DFT results

According to HSE06 on r²SCAN geometries, an O atom (bonded to 3 In; 2.61 Å from the defect) at an O vacancy holding two H (charge 0; as two H on metals; the missing O was bonded to 4 In; nearest metals In at 2.1 Å, In at 2.2 Å, In at 2.6 Å, In at 2.6 Å and In at 3.3 Å) in amorphous In-Ga-Zn oxide (In:Ga:Zn = 4:2:3) (remark: such values missed their lab check; a learned potential made the glass) has a nuclear quadrupole coupling constant C_Q of ¹⁷O of 6.31 MHz.